DFT results

Sn3Si4C5 in P3m1, on the lattice of Ge3Si4C5 by PBEsol -> mean density of states in a window of roughly ±0.4 eV centred on EF 0.252 states/eV per atom
Al₂In₄N₃P₃ in P3m1 by r2SCAN -> mean density of states in a window of roughly ±0.4 eV centred on EF 0.068 states/eV per atom
Co6HfTaTiSi6 in Fmm2, at 15 GPa by r2SCAN -> mean density of states in a window of roughly ±0.4 eV centred on EF 0.428 states/eV per atom
Y₈Se₃ in R3̄m by rev-vdW-DF2 -> mean density of states in a window of roughly ±0.4 eV centred on EF 1.059 states/eV per atom
Si₆CSn₄Ge in P1, -1.5% (010) biaxial strain by BLYP -> mean density of states in a window of roughly ±0.4 eV centred on EF 0.078 states/eV per atom
Ti₇Nb₆ in R3̄m by r2SCAN -> mean density of states in a window of roughly ±0.4 eV centred on EF 1.459 states/eV per atom
Mo₃TaS₇Se in P3m1 by AM05 -> mean density of states in a window of roughly ±0.4 eV centred on EF 0.189 states/eV per atom
SnSi₆C₂Ge₅ in R3m, at a pressure of 6 GPa by GFN1-xTB (tight binding) -> mean density of states in a window of roughly ±0.4 eV centred on EF 0.115 states/eV per atom